Calculated properties

crystal & space group & case & method & calculated bandgap energy [eV] \\
\hline
manganese aluminum silicide (MnAlSi) & P4/nmm & (001) slab, 22.8 Å thick layer & HSE & 0.00 \\
zirconium titanium carbide (ZrTi5C6) & C2/m & - & HSE & 0.00 \\